DFT-LDA run on Al2 Fe3 Si3 [#2], (010) facet, thickness t = 11.8 Å finished: WF = 4.86 eV
DFT-LDA run on Pb1 Se2 Ta1 [#187], (11-20) facet, thickness t = 10.2 Å finished: WF = 4.31 eV
DFT (PBE) run on Nb1 O4 Ti1 [#113], (100) facet, thickness t = 4.7 Å finished: WF = 4.44 eV
PW91 run on Pd3 Zn1 [#194], (0001) facet, thickness t = 4.5 Å finished: WF = 4.97 eV
DFT-LDA run on Nb1 S6 W2 [#8], ultrathin sheet, 2-layer slab finished: WF = 6.09 eV
DFT (PBE) run on Mo1 Ru1 [#187], (11-20) facet, thickness t = 5.5 Å finished: WF = 4.38 eV
DFT (PBE) run on HfTe2, sheet finished: WF = 4.74 eV
DFT (PBE) run on Hf1 Zr1 [#166], (10-10) facet, thickness t = 6.4 Å finished: WF = 3.68 eV